First-principles data

r²SCAN+rVV10 predicts that C8H9NO9Zn (P-1, No. 2) has a volume of 9.2 Å³/atom. r²SCAN+rVV10 gives K3Nd(C2O4)3·3H2O (P-1) a volume of 11.9 Å³/atom. r²SCAN gives the calcium scandium platinum silicide Ca2ScPt3Si4 (P-4m2, No. 115) a volume of 18.4 Å³/atom. r²SCAN gives CaYZnGa (F-43m) a volume of 23.2 Å³/atom. r²SCAN+U gives the rubidium potassium cobalt oxide Rb2K4Co2O5 (P42/mnm, No. 136) a volume of 20.2 Å³/atom. r²SCAN+rVV10 gives the gold tin telluride AuSn2Te (R3m, No. 160) a volume of 26.3 Å³/atom. r²SCAN predicts that Ca3Ge4 (P63/m) has a volume of 23.7 Å³/atom. r²SCAN predicts that intermetallic Li3Pd4Ga2 (P-3m1, No. 164) has a volume of 13.7 Å³/atom.